At the r2SCAN level, YRu4P12 (space group Im-3) shows a total magnetic moment per atom of 0.00 μ_B/atom.